compound; symmetry; theory; θ_D from the mean sound velocity [K]
LaPtAuIn; R3m; DFT-PBEsol; 184.3